Simulation summary

An H atom (neighbours Zn at 1.71 Å (which has 3 O), In at 1.89 Å (4 O); nearest O at 2.59 and 2.71 Å) at interstitial H (charge -1; as H on metal; nearest metals Zn at 1.7 Å, In at 1.9 Å, Zn at 2.7 Å, In at 2.9 Å and Ga at 3.3 Å) in InGaZnO₄ in the amorphous state was studied in HSE06 on r2SCAN geometries (remark: such values missed their lab check, which had only other elements; a learned potential made the glass; usually not the lowest form at this charge; includes a lasting rearrangement of the glass), where its quadrupolar coupling C_Q(²H) equals 0.072 MHz and its asymmetry η_Q of the quadrupole coupling tensor equals 0.09.